DFT results

crystal & symmetry & functional & mean distance from Pd to its 14 nearest neighbours [Å] & mean distance from Ni to its 14 nearest neighbours [Å] \\
\hline
Sc8Rh4Co2NiPd & P2/m & r²SCAN & 2.975 & 2.949 \\
NiPd$_{3}$Sc$_{3}$Ti & C2/c & GGA-PBEsol & 2.962 & 2.967 \\